Calculated properties

tetragonal Ba₂Ca₂Sb₂S [I4/mmm] by r2SCAN+rVV10 → nearest-neighbour Ca–S distance 2.61 Å, nearest-neighbour Ba–S distance 3.13 Å, nearest-neighbour Ca–Sb distance 3.46 Å